| Compound | System | Theory | Remark | Zr Bader charge [e] | Total Bader charge on the ligands [e] | Displacement of the Zr atom away from the surface [Å] | Shortest bond distance from the Zr atom to the surface [Å] | Number of remaining Zr–surface bonds |
|---|---|---|---|---|---|---|---|---|
| surface-fluorinated monoclinic ZrO$_{2}$(-111) (F coverage: 18.0 atoms/nm²) | top Zr atom (originally bonded to 6 F; already out on the surface, 6.4 Å from its lattice site) carrying 3 hfac (the surface has 3 F fewer), in a rebuilt form of the surface, 1.33 nm² cell | r²SCAN+rVV10 | crowded by its periodic images; the surface has many rebuilt forms, and lower ones may exist; the surface is metastable, as it has a lower form | 2.83 | -2.00 | -0.03 | 2.11 | 3 |